First-principles data

ZnHgSTe in Pmm2, no. 25 by Stillinger-Weber (force field) -> softest optical mode frequency at q = 0 (negative if unstable) 83.51 cm^-1
GeSi4C5 in P3m1 by MACE-MPA-0 (machine-learned potential) -> softest optical mode frequency at q = 0 (negative if unstable) 122.5 cm^-1
InGa4YN6 in P3m1, no. 156 by MACE-MPA-0 (machine-learned potential) -> softest optical mode frequency at q = 0 (negative if unstable) 18.28 cm^-1
CoCuSn in P6_3/mmc, no. 194 by MACE-MPA-0 (machine-learned potential) -> softest optical mode frequency at q = 0 (negative if unstable) 29.23 cm^-1